DFT results

Q: What does r²SCAN give for Au2ZnSiS2Te2 (C2) (remark: without LO-TO splitting)?
A: The ω_max(Γ) is 537 cm⁻¹.

Task: estimate the HSE12 result for Sn4CGe3 (P-4m2) (remark: without LO-TO splitting).
Answer: ω_max(Γ) 463 cm⁻¹

Q: What does r²SCAN give for GaAlB2P4 (Amm2) ((001) biaxial strain, ε = -3%) (remark: without LO-TO splitting)?
A: The ω_max(Γ) is 705 cm⁻¹.

Task: estimate the GGA-PBEsol result for IrPtSn4 (P4/mmm) (remark: without LO-TO splitting).
Answer: ω_max(Γ) 189 cm⁻¹

Q: What does GGA-PBEsol give for ordered Sr0.5Ca0.5Se3 (P-4) (same cell size and shape as SrCaS6) (remark: without LO-TO splitting)?
A: The ω_max(Γ) is 252 cm⁻¹.

Task: estimate the PET-MAD-S 1.6 (machine-learned potential) result for Ra2ZnF6 (P-3m1) (remark: without LO-TO splitting).
Answer: ω_max(Γ) 394 cm⁻¹

Q: What does MACE-MPA-0 (machine-learned potential) give for Ru3Pt2Ni (P4/mmm) ((100) biaxial strain, ε_∥ = +1.5%, ε_⊥ = 0) (remark: without LO-TO splitting)?
A: The ω_max(Γ) is 181 cm⁻¹.

Q: What does GGA-PBEsol give for ScGaAl2N4 (Cmmm) (under uniaxial strain of -1.5% in the [100] direction) (remark: without LO-TO splitting)?
A: The ω_max(Γ) is 742 cm⁻¹.